{"compound": "(101) surface of α-cristobalite SiO₂ with 4.9 Q³ silanols/nm²", "system": "band of the C-H stretch of CH3 bonded to N (one mode per cell) at the reacting site after the step Hf-O-H* + Hf(NMe2)4 → Hf-O-Hf(NMe2)3* + HNMe2 (earlier: HfCl4 binds at O-H and loses Cl as HCl, then H2O replaces the grafted group's Cl with OH, releasing HCl (three times)), 1.6 nm² surface cell", "method": "r²SCAN+rVV10", "remark": "such values missed their lab check in r2SCAN+rVV10; the product may have lower forms", "harmonic frequency [1/cm]": 3009, "anharmonic wavenumber estimated from a Morse potential [1/cm]": 2879, "harmonic frequency of the deuterated isotopologue (D replacing H) [1/cm]": 2218}
{"compound": "NH₂/NH-terminated β-Si₃N₄(0001) (6.0 NH₂ nm⁻², 6.0 NH nm⁻²)", "system": "band of the skeletal bend at C bonded to Mo and O (mixed with the skeletal bend at Mo bonded to five C and N; one mode per cell) at the reacting site after the step Mo(CO)6 → Mo(CO)5* + CO, 1.5 nm² surface cell", "method": "rev-vdW-DF2", "remark": "such values missed their lab check in r2SCAN+rVV10; the product may have lower forms", "harmonic frequency [1/cm]": 472}